First-principles data

The band of the bend of GeH bonded to two Si (the lower in wavenumber of 2 such; one mode per cell) at the reacting site after the step H* + H* → H2(g) (with both atoms from the first of two neighbouring top atoms that aren't dimerised (SiH-H and GeH-H); each site atom also has an outer H) on H-capped (001) face of silicon with 2×1 periodicity (cell covering 2.4 square nanometres) was studied in rev-vdW-DF2 (remark: not checked against measurements; the product may have lower forms), where its IIR per cell (E ⊥ surface) equals 0.0 km/mol. Within r²SCAN+rVV10, the band of the Si-H stretch of SiH3 bonded to O (2 modes per cell) at the reacting site after the step Hf-O-H* + SiH3(NiPr2) → Hf-O-SiH3* + HNiPr2 (earlier: HfCl4 binds at O-H and loses Cl as HCl, then H2O replaces the grafted group's Cl with OH, releasing HCl (three times)) on α-cristobalite SiO2(101) with 4.9 single silanols per nm² (1.6 nm² cell) (remark: not checked against measurements; the product may have lower forms) is found to have an IIR per cell (E ⊥ surface) of 91 km/mol.